Computed values

Q: What does MACE-MPA-0 (machine-learned potential) give for Ge<sub>4</sub>AsP<sub>3</sub> (space group I4mm, no. 107) (pressure: 9 GPa) (remark: without LO-TO splitting)?
A: The highest Γ-point phonon frequency is 322 cm^-1.

Q: What does DFT (PBEsol) give for BaZrN2 (space group P4/nmm) (remark: without LO-TO splitting)?
A: The highest Γ-point phonon frequency is 703 cm^-1.

Q: What does PET-MAD-S 1.6 (machine-learned potential) give for BaYPd2Ga2 (space group P-3m1) (remark: without LO-TO splitting)?
A: The highest Γ-point phonon frequency is 187 cm^-1.

Q: What does DFT (PBEsol) give for ScGaO3 (space group Pcca) (remark: without LO-TO splitting)?
A: The highest Γ-point phonon frequency is 779 cm^-1.

Task: estimate the hybrid DFT (HSE06) result for Cd<sub>2</sub>Zn<sub>3</sub>Te<sub>5</sub> (space group I-4m2, no. 119) (+3.6% shear, axes [100] and [001]) (remark: without LO-TO splitting).
Answer: highest Γ-point phonon frequency 191 cm^-1

Task: estimate the DFT (r2SCAN) result for orthorhombic SnS (space group Pnma, no. 62) (pressure: 4 GPa) (remark: without LO-TO splitting).
Answer: highest Γ-point phonon frequency 297 cm^-1

Q: What does DFT (r2SCAN) give for Mg<sub>3</sub>ZnSi<sub>2</sub>O<sub>8</sub> (space group Cm, no. 8) (+3% axial strain in the [001] direction) (remark: without LO-TO splitting)?
A: The highest Γ-point phonon frequency is 845 cm^-1.

Task: estimate the PET-MAD-S 1.6+D3(BJ) (machine-learned potential) result for GaVO<sub>4</sub> (space group Cmcm, no. 63) (remark: without LO-TO splitting).
Answer: highest Γ-point phonon frequency 963 cm^-1

Task: estimate the MACE-MPA-0 (machine-learned potential) result for Y<sub>3</sub>PtNi<sub>2</sub> (space group P4/mmm, no. 123) (remark: without LO-TO splitting).
Answer: highest Γ-point phonon frequency 149 cm^-1

Task: estimate the DFT (r2SCAN) result for BNbO<sub>4</sub> (space group I-4, no. 82) (constrained to the BVO<sub>4</sub> lattice) (remark: without LO-TO splitting).
Answer: highest Γ-point phonon frequency 1036 cm^-1

Q: What does DFT (PBEsol) give for RbTaN<sub>2</sub> (space group R-3m, no. 166) (remark: without LO-TO splitting)?
A: The highest Γ-point phonon frequency is 651 cm^-1.

Q: What does PET-OMat-S+D3(BJ) (machine-learned potential) give for CB4Cl6O (space group R3m) (at 4.5 GPa) (remark: without LO-TO splitting)?
A: The highest Γ-point phonon frequency is 2165 cm^-1.